We ran r2SCAN+rVV10 on Pbcn FeAl3Si2(001) on Fm-3m SrS(100) and found that its shortest interfacial contact distance is 2.28 angstrom and its interfacial dipole energy is 2.49 eV.
We ran r2SCAN with HSE06 band edges on Hf/InAs (001) (remark: this method failed a lab check: a barrier's change between two contacts on one III–V crystal; this method failed a lab check: a barrier's change between two nitrides or other such compounds on Si or Ge) and found that its n-type SBH is -0.452 eV and its p-type SBH is 0.701 eV.
We ran r2SCAN+rVV10 with HSE06 band edges on P42/mnm RuO2(101) on R-3c GaF3(11-20) (remark: this method failed a lab check: a barrier's change between two metals on one substrate) and found that its n-type SBH is 2.40 eV and its p-type SBH is 5.36 eV.
We ran r2SCAN+rVV10 with HSE06 band edges on Pm-3m PaIr3(100) on P4/nmm LaOBr(001) (remark: this method failed a lab check: a barrier's change between two metals on one substrate) and found that its n-type SBH is 1.40 eV and its p-type SBH is 3.63 eV.
We ran r2SCAN+rVV10 with HSE06 band edges on In (001) (I4/mmm) on a RbI (100) (Fm-3m) substrate (remark: this method failed a lab check: a barrier's change between two metals on one substrate) and found that its n-type SBH is 2.05 eV and its p-type SBH is 2.55 eV.
We ran r²SCAN on Nb9Zn3Ga2C4 (space group P-6m2) and found that its shear modulus is 95 GPa and its E-modulus is 240 GPa.
We ran r2SCAN+rVV10 on W (100) (Im-3m)/GaN (10-10) (P63mc) (remark: this method failed a lab check: work of separation) and found that its work per unit area to separate the interface into two free surfaces is 3.44 J/m^2.
When I41/amd HfSiO4(110) on Fm-3m AgBr(100) is calculated with r2SCAN+rVV10 with HSE06 band edges, the band offset VBM(HfSiO4) − VBM(AgBr) is -3.50 eV and the band offset CBM(HfSiO4) − CBM(AgBr) is 1.85 eV.